Simulation summary

Task: estimate the DD-PBE0 on HSE06 geometries result for the (Ge_Al + Zr_Al) complex in wurtzite aluminium nitride in No. 186 (charge -1, spin 1/2, about Cs symmetry, nucleus: Zr with 4 N at 2.01 to 2.28 Å and 1 Ge at 2.60 Å, part of the defect and with the most spin).
Answer: spin density integrated over the atom's Voronoi cell 0.475 electrons

Task: estimate the TASK result for V_Ga near the Al2SiO5/GaN(0001) interface (in GaN, 1.5 Å from interface 2 (GaN (000-1), N face, against Al2SiO5), 4 N neighbours) (remark: one site in one model; the defect moves or rebonds away from this site; the same calculation in HSE06 missed its lab check).
Answer: effective correlation energy U_eff at charge state +1 0.45 eV and effective correlation energy U_eff at charge state 0 -0.82 eV

Q: What does LDA give for antipolar orthorhombic (Pbca) ZrO2 with Zn on 3.12% of the cation sites and Mo on 3.12% of the cation sites (stress-free, one quasi-random Zr30ZnMoO64 cell) (remark: not checked against measurements)?
A: The minimum pseudocubic lattice parameter is 4.977 Å, the intermediate-length cell edge in the pseudocubic setting is 5.025 Å and the longest pseudocubic axis is 5.198 Å.

Q: What does r2SCAN on r2SCAN+rVV10 geometries give for a C atom (in C6H16NSi; bonded to H, N and 2 C; one of 2 alike) of reacted SiH3(NiPr2) (split into C6H16NSi (on O) and H (on Zn)) on hydroxylated wurtzite ZnO(0001), with 5.6 bridging OH per nm² (coverage 0.92 per nm²) (remark: the slab has an unscreened polarization field; other products may be lower)?
A: The ground-state partial charge on C from Bader analysis is 0.41 e, the final-state partial charge on C from Bader analysis, including the charge of the core hole is -0.71 e, the Bader electrons gained by the adsorbate upon core-hole creation (overestimates the charge transfer) is 0.11 and the range (max − min) of C 1s shifts over like atoms in the initial-state approximation is 0.14 eV.